We ran r²SCAN+rVV10 on Be₂HfMg₃B₂₆ in P1, #1 and found that its theoretical density is 3.43 g/cm3, its signed distance to the hull of all other phases (positive above) is 94 meV/atom and its cohesive energy of the solid is 5.89 eV atom⁻¹.

When Gd₁₅PbO₂₄ in P1̄, #2 is calculated with r2SCAN, the theoretical density is 7.74 g/cm3 and the cohesive energy of the solid is 6.83 eV atom⁻¹.